DFT results

At the r2SCAN level, Na9ScMo6O24 (R-3) shows an ab-plane hole mass of 28 m₀ and a mh* along c of 23 m₀.

At the r2SCAN level, La2Au4Al3Sn (P-4m2) shows an interband contribution to ε2 at 3 eV of 9.7 and an interband contribution to ε2 at 5 eV of 7.8.

At the r2SCAN+rVV10 level, In2ThSnTe4 (P2/m) shows a formation energy from the elements of -0.66 eV atom⁻¹.

At the r2SCAN level, Li2Sb(CO3)(PO4) (P21/m) shows an electron effective mass m* of 1.50 m₀.

According to r2SCAN+U+rVV10, C4H6FeO6 (P212121) has a K/μ of 2.46, a longitudinal wave velocity of 5.03 km/s, a transverse elastic wave velocity vt of 2.58 km/s, an average elastic wave velocity vm of 2.89 km/s, a Debye temperature (ΘD) of 413 K and a theoretical minimum κL of 1.3 W/(m K).

At the r2SCAN shifted to the HSE06 gap level, Cs3(SeO4)2 (C2) shows a zero-frequency electronic refractive index of 1.79, a high-frequency dielectric constant of 3.20, a n(589 nm) of 2.52, a zero-frequency electronic birefringence Δn(0) of 0.394, a Δn(589 nm) of 1.956 and a direct absorption edge (α = 1 μm⁻¹) of 2.17 eV.

At the r2SCAN+U level, Mn2Fe3V(PO4)6 (R3) shows an ab-plane hole mass of 12 m₀ and a mh* along c of 2.5 m₀.

According to r2SCAN, Ti8GeBi2 (C2/m) has a n(Bi 6s) per atom summed over filled states of 1.6, an occupied Bi 6s band center relative to the Fermi level of -12.22 eV, a n(Bi 6p) per atom summed over filled states of 3.7 and an occupied Bi 6p band center relative to the Fermi level of -4.07 eV.

At the r2SCAN level, Sc3Pd7Si4 (C2/m) shows an interband contribution to ε2 at 0.5 eV of 76, an interband contribution to ε2 at 0.75 eV of 58, an interband contribution to ε2 at 1 eV of 37, an interband contribution to ε2 at 1.25 eV of 26, an interband contribution to ε2 at 1.5 eV of 22 and an interband contribution to ε2 at 2 eV of 20.

At the r2SCAN level, MgWNi6 (P4/mmm) shows an interband contribution to ε2 at 0.5 eV of 17, an interband contribution to ε2 at 0.75 eV of 55, an interband contribution to ε2 at 1 eV of 63, an interband contribution to ε2 at 1.25 eV of 48, an interband contribution to ε2 at 1.5 eV of 49 and an interband contribution to ε2 at 2 eV of 36.

According to r2SCAN+rVV10, the 151Eu Mössbauer resonance in Eu(SH)I (P6_3mc) has a δ(Eu) relative to EuF3 of -13.1 mm/s, a quadrupole coupling eQV_zz at the Eu site of 15.39 mm/s, an electric field gradient (EFG) Vzz at europium nuclei of 12.2 ×10²¹ V/m² and an EFG asymmetry (Eu) of 0.00.

At the r2SCAN level, Ca3Pd4Sn2P2 (P-3m1) shows a shear modulus of 33.9 GPa, a Young's modulus of elasticity of 89.2 GPa, a ν of 0.31, a D_calc of 6.27 g cm⁻³, a bulk modulus (K) of 77.7 GPa and a universal anisotropy index (5G_V/GR + KV/KR − 6) of 0.16.

At the r2SCAN level, SrLa2Ga4 (Immm) shows a magnitude of CQ(La) of 5.71 MHz and a position of the highest-frequency peak in the lanthanum NQR spectrum of 1.22 MHz.

According to r2SCAN, ZrZnSb2 (P4/mmm) has a formation energy from the elements of -0.33 eV atom⁻¹.

According to r2SCAN+rVV10 shifted to the HSE06 gap, C24H36N2O4S2 (P-1) has a refractive index at 589 nm for light polarized at 41° to a of 1.58, a refractive index at 41° from [001] at a wavelength of 589 nm of 1.75 and a refractive index at 589 nm for light polarized at 50° to a of 1.79.

At the r2SCAN level, Cu5Ag (Pmmm) shows a V/N of 12.5 Å^3/atom.

At the r2SCAN level, BaNb2O4 (Pbcm) shows an electric field gradient (EFG) Vzz at barium nuclei of -34.5 ×10²¹ V/m², an EFG asymmetry (Ba) of 0.30, a magnitude of CQ(Ba) of 197 MHz and a position of the highest-frequency peak in the barium NQR spectrum of 99.8 MHz.

At the r2SCAN level, Au13Zn3 (P4mm) shows a ħω_p of 6.38 eV, an rms band velocity at the Fermi level of 10.3 ×10⁵ m/s, an electrical resistivity times electron MFP of 13.0 ×10⁻¹⁶ Ω m², a lowest Drude plasma frequency of 5.59 eV, a maximum Drude plasma frequency of 6.75 eV and a resistivity–mean free path product along the best axis of 11.7 ×10⁻¹⁶ Ω m².

According to HSE06, rhodium disulfide (Pnma) has a calculated E_gap of 0.99 eV.

At the r2SCAN+rVV10 level, InSb2Se4Cl (C2/m) shows a distance to the convex hull of 0.0 meV atom⁻¹, a cohesive energy per atom of 3.12 eV atom⁻¹, a D_calc of 5.43 g cm⁻³ and a ΔEf with SOC of -0.566 eV atom⁻¹.

At the r2SCAN level, InMo4S8 (F-43m) shows a D_calc of 5.11 g cm⁻³.

According to r2SCAN+rVV10, Rb2HfBr2Cl4 (I4/mmm) has a distance to the convex hull of 3 meV atom⁻¹, a cohesive energy per atom of 4.03 eV atom⁻¹, a D_calc of 4.04 g cm⁻³ and a ΔEf with SOC of -2.191 eV atom⁻¹.

At the r2SCAN level, Ba4BiInO8 (Cmmm) shows a mean net atomic charge of Ba from Bader analysis of 1.56 e, a mean net atomic charge of Bi from Bader analysis of 2.54 e, a mean net atomic charge of In from Bader analysis of 1.93 e and a mean net atomic charge of O from Bader analysis of -1.34 e.

According to HSE06, Ag3Sc3ZrSe8 (R-3m) has a calculated minimum direct band gap of 1.75 eV, a calculated electronic band gap Eg with SOC included of 1.44 eV and a calculated spin-orbit-corrected direct band-gap energy of 1.61 eV.